Calculated properties

We ran PBEsol+D3(BJ) on aluminum on the germanium site in Ge2N4Si [I-42d] (25% Al doping) and found that its net spin magnetization integrated over the cell is 0.999 μ_B and its maximum site-projected spin moment is 0.056 μ_B. We ran rVV10 on boron on the carbon site (site 1 of 4) in AgC6F5 [Cmcm] (4.17% B doping) and found that its net spin magnetization integrated over the cell is 1 μ_B and its maximum site-projected spin moment is 0.116 μ_B. When a neutral Cu vacancy in PdCuGaO4 [Imma] (28-atom cell) is calculated with LDA (remark: doubtful), the net spin magnetization integrated over the cell is 0.007 μ_B and the maximum site-projected spin moment is 0.012 μ_B. We ran r2SCAN+D3(BJ) on zirconium on the yttrium site in KS4SiY [P2_1] (site fraction 1/4) and found that its net spin magnetization integrated over the cell is 1 μ_B and its maximum site-projected spin moment is 0.582 μ_B. When a neutral manganese-on-gallium antisite defect in GaHf2Mn3 [R-3m] (simulation box of 24 atoms) is calculated with PBEsol (remark: doubtful), the net spin magnetization integrated over the cell is 1.022 μ_B. When a neutral potassium vacancy defect in HInK [R-3m] (simulation box of 24 atoms) is calculated with r2SCANh (remark: doubtful), the net spin magnetization integrated over the cell is 0.000 μ_B and the maximum site-projected spin moment is 0.000 μ_B. We ran WC on mercury on the copper site in CaCu2O4 [Pmna] (site fraction 1/8) and found that its net spin magnetization integrated over the cell is 1 μ_B and its maximum site-projected spin moment is 0.170 μ_B. We ran PBEsol on Zn substituting for Cu (next to 8 Al, 5 Cu and 1 Ni) in CoNi2Cu2Al5 [P4mm] (1 in 8) (remark: doubtful) and found that its net spin magnetization integrated over the cell is 1.691 μ_B. When bromine on the sulfur site in Np4O3S [Pm-3m] (site fraction 1/4) is calculated with OFR2, the net spin magnetization integrated over the cell is 53.99 μ_B and the maximum site-projected spin moment is 3.617 μ_B. When As substituting for S in K2Li2SSe [P4mm] (1 in 4) is calculated with LDA, the net spin magnetization integrated over the cell is 1 μ_B and the maximum site-projected spin moment is 0.243 μ_B. We ran PBEsol on niobium on the tellurium site in Fr4O5Te [I4] (site fraction 1/4) and found that its net spin magnetization integrated over the cell is 1 μ_B. We ran PBEsol on copper on the titanium site in O2Ti-II (site fraction 1/8) and found that its net spin magnetization integrated over the cell is 1 μ_B and its maximum site-projected spin moment is 0.423 μ_B. When yttrium on the magnesium site in CMgN2 [R-3m] (site fraction 1/16) is calculated with r2SCAN (remark: doubtful), the net spin magnetization integrated over the cell is 0.480 μ_B and the maximum site-projected spin moment is 0.101 μ_B. When fluorine on the oxygen site (site 1 of 2) in La2NaO6Ta [R3] (site fraction 1/24) is calculated with PBEsol, the net spin magnetization integrated over the cell is 1 μ_B and the maximum site-projected spin moment is 0.242 μ_B. When tellurium on the bromine site in Br2INa [P6_3/mmc] (site fraction 1/16) is calculated with BLYP, the net spin magnetization integrated over the cell is 1 μ_B and the maximum site-projected spin moment is 0.284 μ_B. When a neutral aluminum vacancy defect (site 1 of 3) in Al3Ga4InN8 [P3m1] (simulation box of 48 atoms) is calculated with PBEsol (remark: doubtful: the moment doesn't fit the electron count, so bands are partly filled on this k-mesh), the net spin magnetization integrated over the cell is 2.761 μ_B and the maximum site-projected spin moment is 0.432 μ_B.